{"formula": "a-In–Ga–Zn–O with cation ratio In:Ga:Zn = 1:4:1", "case": "O atom (bonded to 2 Ga and 1 Zn at 1.86 to 2.08 Å), melt-quench model no. 3, without defects", "xc": "LAK on r²SCAN geometries", "remark": "such values missed their lab check; a learned potential made the glass", "¹⁷O C_Q [MHz]": 4.64}
{"formula": "wurtzite GaN", "sg": "P63mc", "case": "Ga vacancy complexed with Si incorporated on the Ga sublattice, spin magnetic moments of 1 and 0 μB in charge states -1 and -2, respectively", "xc": "DD-r²SCAN", "remark": "such barriers missed their lab check, and real ones can be far lower", "classical barrier for electron capture at charge state -1 (configuration-coordinate diagram) [eV]": 0.25, "non-radiative electron-capture barrier by Marcus theory, starting from charge state -1 [eV]": 0.30, "ΔEb for h⁺ capture (Marcus), initial charge state -2 [eV]": 0.89}
{"formula": "diffusion of S along the (10-11)[1-210] symmetric tilt GB in hcp Ru", "xc": "r²SCAN", "remark": "this method missed its lab check", "solute segregation energy from the preferred site in bulk ruthenium (negative for binding) [eV]": -1.07}
{"formula": "a-In–Ga–Zn–O with cation ratio In:Ga:Zn = 2:3:1", "case": "In atom (bonded to 6 O; 2.51 Å from the defect) at an O vacancy (charge 0; the missing O was bonded to 3 In; nearest metals In at 1.8 Å, In at 2.0 Å, In at 2.5 Å, Zn at 3.4 Å and Ga at 3.5 Å)", "xc": "LAK on r²SCAN geometries", "remark": "such values missed their lab check, which had only other elements; a learned potential made the glass", "QCC C_Q for In-115 [MHz]": 208}
{"formula": "Pb_Ba at the 180° domain wall parallel to (100) in the tetragonal phase of BaTiO3", "case": "epitaxially strained to SrTiO3 (a and b fixed), charge state q = 0, defect at fractional coordinates (0, 0, 0) of the non-polar parent cell, one defect per 65 Å² of wall", "xc": "HSE06 on r²SCAN+rVV10 geometries", "remark": "not checked against measurements; the defect partly reverses its neighbours", "trapping energy of the defect at the domain wall, positive if attractive [eV]": 0.001, "absolute energy difference between the two domains [eV]": 0.000}
{"formula": "Cu diffusion along the Σ13 (510)[001] symmetric tilt grain boundary in fcc Al", "xc": "r²SCAN", "remark": "this method missed its lab check", "solute segregation energy from the preferred site in bulk aluminum (negative for binding) [eV]": -0.60}
{"formula": "c-Si", "case": "substitutional Co dopant, charge state q = 0, spin S = 1/2", "xc": "HSE06 (partly with r²SCAN force constants) + T-matrix", "remark": "not checked against measurements; leaves out scattering by the defect's spin or reorientation; rough, as its electronic state depends on the k-points", "minimum resonant phonon-scattering frequency, sharp or broad, from the phase shifts δ(ω) [THz]": 2.1}
{"formula": "amorphous Si2N2O terminated with 1.7 NH2, 3.4 OH and 3.4 NH groups per nm²", "case": "etch step (*N)(*O)2Si(NH2) + HF(g) → (*N)(*O)SiF(NH2) + *OH (HF breaking the Si-O back bond, with a neighbouring group of the surface as the proton's relay), at the Si atom initially bonded to two O (1.63, 1.64 Å) and two N (1.71, 1.72 Å), 1.63 Å bond cleaved, 1.18 nm² surface cell", "xc": "rev-vdW-DF2//r²SCAN+rVV10", "remark": "not checked against measurements; its edge-sharing tetrahedra may be unusually reactive; one patch of a glass that a learned potential made; one site of one small amorphous model; the surface is metastable, as it has a lower form", "relative energy of the product (separated reactants = 0) [eV]": -0.24}
{"formula": "[Cr(C2H3O2)(H2O)5]2+ = [Cr(C2H3O2)(OH)(H2O)4]+ + H+ (aqueous)", "case": "ligand, in any protonation state: acetate", "xc": "ωB97M-V/SMD//B3LYP-D4 with 12 explicit outer waters", "remark": "this method missed its lab check; the method's mean absolute error on like measurements is 1.6 log units", "pKa (25 °C)": 4.0, "standard reaction Gibbs energy at 25 °C [kJ/mol]": 22.6}
{"formula": "outward diffusion of S at the stepped Ir(211) surface", "case": "1.4 S atoms/nm², from its most stable site 2.15 to 4.3 Å deep to that up to 2.15 Å deep", "xc": "RPBE on rescaled rev-vdW-DF2 geometries", "remark": "not checked against measurements; metastable, as a structure with a displaced host atom lies over 1 eV lower; the saddle leads to a state with a displaced host atom; not the effective barrier, as the route passes a lower minimum that would trap the atom", "saddle-point energy relative to the initial site, ZPE not included [eV]": 0.15}
{"formula": "Co(CO)4 adsorbed on Si-terminated CoSi2(111) precovered with 5.4 Co per nm²", "case": "in-plane cell area 1.12 nm²", "xc": "rev-vdW-DF2", "remark": "an adsorbed state may be short-lived; it may split as it lands", "q_Bader(ads) [e]": -0.73, "change in surface work function after adsorption [eV]": 0.65, "ω_max of the adsorbate (harmonic) [1/cm]": 2037}
{"formula": "single Ti atom on free-standing 1L 1H-MoS2 with one S vacancy in the upper face at ε = +2% (biaxial tension)", "xc": "rev-vdW-DF2 on r²SCAN+rVV10 geometries", "remark": "the same calculation in r2SCAN+rVV10 missed its lab check", "binding energy at the most stable site, relative to the free atom (positive = bound) [eV]": 5.67, "energy at the penetration transition state, referenced to the free atom [eV]": -1.94, "energy at the most stable site relative to an adatom on the pristine sheet [eV]": -2.93, "energy relative to an adatom on the pristine sheet at the transition state for passing through [eV]": 0.80}
{"formula": "TaN", "sg": "P-62m", "case": "S interstitial, energetically most favorable site, S supplied by H2S precursor, H2 given off", "xc": "RPBE on rescaled r²SCAN geometries", "remark": "not checked against measurements; the small cell strains the interstitial, raising its energy", "energy of solution ΔE_sol (ZPE not included) [eV]": 4.71, "solution energy E_sol with r²SCAN ZPE [eV]": 4.67}
{"formula": "Rh(acac)(cod)/N2H4 thermal ALD process for Rh on Rh(211)", "case": "doses: 10 Pa for 2 s then 100 Pa for 10 s, with 5 s purges, acac: acetylacetonate, cod: 1,5-cyclooctadiene", "xc": "a mean-field microkinetic model on optB88-vdW//rev-vdW-DF2 (worse than guessing on published processes)", "remark": "this model missed its lab check; every site acts as a step edge in the model; the precursor already loosens a ligand as it lands; the model has no sink for the precursor's carbon, so any that stays limits growth; no sign that the precursor is stable", "top of the ALD temperature window over a 50 to 400 °C sweep [°C]": 400}
{"formula": "clean (001) face of TiSi2 in the C54 structure", "case": "Cl atom (bonded to Ti of the surface) of reacted SiMe2Cl2 (split into C2H6ClSi (on Si and Ti) and Cl (on Ti)), coverage 0.64 × 10¹⁴ cm⁻²", "xc": "PBEsol ΔSCF on r²SCAN+rVV10 geometries", "remark": "its lab check passed, but had no case like this; the thin slab distorts; the surface is metastable, as it has a lower form; other products may be lower", "BE(Cl 2p3/2) relative to the Fermi edge with single-line experimental calibration [eV]": 198.20}
{"formula": "HfO2", "sg": "Pca21", "case": "Si on Hf's site next to Ta on Hf's site, charge -2, spin 1/2, about C1 symmetry, nucleus: O with 1 Ta at 1.99 Å and 2 Hf at 2.05 to 2.15 Å, 1.99 Å from the atom with the most spin", "xc": "PBEsol on HSE06 geometries", "remark": "the electron may be partly the host's own", "a_iso(¹⁷O) [MHz]": 2.78, "anisotropic ¹⁷O hyperfine coupling constant b (A∥ = a + 2b) [MHz]": -2.48, "nuclear quadrupole coupling constant of ¹⁷O [MHz]": 1.52, "integrated spin magnetization in the atom's Voronoi volume [electrons]": 0.032}
{"formula": "gas-phase ion-pair formation e⁻ + TaCl3(OiPr)2 → TaCl3(OiPr)⁻ + OiPr⁺ (rearranged) + e⁻", "xc": "ωB97M-V//ωB97X-D3(BJ)", "remark": "not checked against measurements; spin-contaminated", "thermochemical onset at 0 K [eV]": 8.26}
{"formula": "Ga2Se3 (monolayer, structure type α-In2Se3)", "case": "at -2% biaxial strain, in a form with both metals fourfold, on the polar form's lattice", "xc": "GGA-PBEsol", "remark": "not checked against measurements; the gap closes away from the polar form, so it's sensitive to the k-mesh", "energy difference ΔE with respect to the polar phase [meV per 5-atom cell]": 101.56}
{"formula": "HF + SiF3(SiH2SiH3) reaction yielding SiF4 + Si2H6 in water", "case": "1 M in pure H2O, no dissociation, no explicit solvent waters", "xc": "r²SCAN-D4/SMD//B3LYP-D4", "remark": "checked against only a few measurements; the continuum hydrates HF too weakly", "G(products) − G(reactants) at 25 °C [kJ/mol]": -130.2}
{"formula": "elementary step SiBrI3* → SiBrI2* + I* on the Si-terminated ZrSi2(021) surface, axes c < a < b", "xc": "r²SCAN+rVV10//rev-vdW-DF2", "remark": "the same calculation in rev-vdW-DF2 missed its lab check; an adsorbed state has a lower form, perhaps behind a barrier; no saddle, as the path falls straight to the products; the top lies below the separated reactants or products", "energy barrier of the proposed pathway from the adsorbed reactant [eV]": -0.12}
{"formula": "monoclinic ZrO2", "case": "Tc incorporated on the Zr sublattice, charge +1, spin 1, about C1 symmetry, nucleus: O with 1 Tc at 2.09 Å and 3 Zr at 2.19 to 2.34 Å, 2.09 Å from the atom with the most spin", "xc": "r²SCAN on HSE06 geometries", "nuclear quadrupole coupling constant of ¹⁷O [MHz]": -3.71, "integrated spin magnetization in the atom's Voronoi volume [electrons]": 0.055}
{"formula": "hydroxylated rutile SnO2(110) slab, 4.7 terminal OH and 4.7 μ-OH per nm²", "case": "surface Sn atom (bonded to 5 O, and to S of the adsorbate; 1.9 Å below the adsorbate-free surface's top heavy atom) beside the adsorbed product of the step OH* + H2S → SH* + H2O, coverage 0.78 × 10¹⁴ cm⁻²", "xc": "r²SCAN ΔSCF on r²SCAN+rVV10 geometries", "remark": "its lab check passed, but had no case like this; its calibration, in a metal, may not carry over; the product may have lower forms", "Sn 3d5/2 BE (vs. E_vac of the adsorbate-free surface, one-point calibration to experiment) [eV]": 492.19}
{"formula": "the gas-phase insertion BBr3 + SiF2 → BBr2SiBrF2", "xc": "PBE0-D3(BJ)//ωB97X-D3(BJ)", "ΔH of reaction at 298 K [kJ/mol]": -160.9}
{"formula": "MgZn3Se4", "sg": "P-43m", "case": "As on Se's site, an ordered alloy", "xc": "DD-RSH-CAM", "remark": "a charge may not be stable; this method missed its lab check", "(+3/+2) level relative to the valence band maximum [eV]": 0.20, "(+3/+2) level's depth below the conduction band minimum [eV]": 3.17, "(+2/+1) level relative to the valence band maximum [eV]": 0.38, "(+2/+1) level's depth below the conduction band minimum [eV]": 2.99}